tetragonal PtAg2Cu4 [I4/mmm, tetragonal] by DFT (PBEsol) -> formation energy 0.1 eV/atom
monoclinic AgBSe2 [C2/m, monoclinic] by DFT (PBEsol) -> formation energy -0.1 eV/atom
tetragonal LaHf2Zn [P4/mmm, tetragonal] by HSE06 hybrid DFT (remark: doubtful: it includes the strain energy of another functional's geometry) -> formation energy 0.1 eV/atom
ZrMoRu [I4mm] by DFT-LDA (remark: doubtful: it includes the strain energy of another functional's geometry) -> formation energy -0.1 eV/atom
tetragonal ScAg5 [P4/mmm, tetragonal] by DFT (PBEsol) -> formation energy -0.1 eV/atom
In3P2As [P-3m1] by PET-MAD-S 1.6 (machine-learned potential) -> formation energy -0.1 eV/atom
cubic BaSrAgBi [F-43m, cubic] by TM -> formation energy -0.6 eV/atom
monoclinic ZrW2SSe5 [Cm, monoclinic] by rVV10 -> formation energy -0.7 eV/atom
tetragonal LaPtGe [I4_1md, tetragonal] by revTPSS (remark: doubtful: it includes the strain energy of another functional's geometry) -> formation energy -1.1 eV/atom
monoclinic Zn7Sn3 [C2/m, monoclinic] by DFT (PBEsol) -> formation energy 0.1 eV/atom
cubic HfTiFe4 [F-43m, cubic] by AM05 (remark: doubtful) -> formation energy -0.3 eV/atom
MgHgSn2AsP3 [P1] by DFT (PBEsol) -> formation energy -0.1 eV/atom